Simulation summary

Mg<sub>2</sub>InAl<sub>3</sub>O<sub>8</sub> (space group C2/m, monoclinic), neutral vacant magnesium site (Vac<sub>Mg</sub>), 28-atom supercell, elemental reference states
functional: r²SCAN
formation energy: 8.82 eV

CdI<sub>3</sub> (space group C2, monoclinic), bromine substitutional on iodine (Br<sub>I</sub>) (site 2 of 4), 1 of 36 replaced
functional: r2SCAN+D3(BJ)
remark: doubtful: it includes the strain energy of another functional's geometry
substitution energy: 0.09 eV

Hf2Ge (space group I4/mcm), Si substituting for Ge, 1 in 8
functional: HSE06
density of states within about 0.4 eV of the Fermi level: 0.294 states/eV per atom

(100) Hf<sub>2</sub>IrSi<sub>2</sub> surface (space group P4/mbm, tetragonal), t<sub>film</sub> = 6.2 Å
functional: LDA
density of states within about 0.2 eV of the Fermi level: 0.638 states/eV per atom

Cs<sub>2</sub>PdH<sub>2</sub> (space group I4/mmm, tetragonal), neutral vacant hydrogen site (Vac<sub>H</sub>), 25 atoms/cell
functional: r2SCAN+D3(BJ)-ATM
net spin moment of the cell: 1 μB
largest spin moment on one atom: 0.049 μB

Na<sub>2</sub>H<sub>6</sub>PtO<sub>6</sub> (space group P-3, trigonal), freestanding sheet, 1 ML
functional: rVV10
ionization potential: 5.11 eV

Y<sub>2</sub>Pt<sub>3</sub>PdGa<sub>2</sub> (space group P3m1, trigonal), neutral native gallium interstitial (Ga<sub>i</sub>), 32 atoms/cell
functional: r²SCAN
density of states within about 0.4 eV of the Fermi level: 0.432 states/eV per atom

(001) ZrAg<sub>4</sub> surface (space group Immm, orthorhombic), t<sub>film</sub> = 7.3 Å
functional: HISS
density of states within about 0.2 eV of the Fermi level: 0.385 states/eV per atom

TiRhAs (space group P31m, trigonal), manganese substitutional on titanium (Mn<sub>Ti</sub>), 1 of 9 replaced
functional: HSE06
substitution energy: 1.37 eV

Cu3AsS4 (space group P-43m), Ge substituting for S, 1 in 16
functional: PBEsol
remark: doubtful: the average over energy may be far from the value at the Fermi level itself, and can even change the other way
density of states within about 0.4 eV of the Fermi level: 0.388 states/eV per atom

(100) NbRh surface (space group Pmma, orthorhombic), t<sub>film</sub> = 6.8 Å
functional: LDA
remark: doubtful: it includes the strain energy of another functional's geometry
surface energy: 2.60 J/m2

SrAs<sub>2</sub>Se<sub>2</sub>S<sub>2</sub> (space group P1, triclinic)
functional: r²SCAN
electron effective mass: 0.35 m_e